Ta(CH3C(CH2)(CH3)N)/TaSi2(10-12) (Si-terminated) by rev-vdW-DF2 => net charge of the adsorbed species by Bader analysis -0.37 e, change in work function due to adsorption of one adsorbate per 1.53 nm² -0.50 eV, maximum harmonic vibrational wavenumber of the adsorbate 3013 1/cm
the gas-phase dissociative electron attachment e⁻ + SiH(OMe) → Si(OMe)⁻ + H by r2SCAN-D4//ωB97X-D3(BJ) (remark: not checked against measurements) => thermodynamic energy threshold E_thr at 0 K 2.40 eV
gas-phase ion-pair dissociation e⁻ + WO(NH2) → W(NH2)⁺ + O⁻ + e⁻ by PBE0-D3(BJ)//ωB97X-D3(BJ) (remark: not checked against measurements) => thermodynamic energy threshold E_thr at 0 K 12.67 eV
hydroxylated (0001) surface of wurtzite ZnO with 5.6 bridging OH groups per nm², Cl atom (bonded to 2 Zn of the surface; one of 2 alike) of reacted BCl3 (split into BCl (on O) and 2 × Cl (on Zn)), adsorbate coverage of 0.92 per nm² by PBEsol ΔSCF on r2SCAN+rVV10 geometries (remark: not checked against measurements; the slab has an unscreened polarization field; other products may be lower) => ΔBE(Cl 2p3/2) vs. Cl bonded to B in BCl3(g) -5.33 eV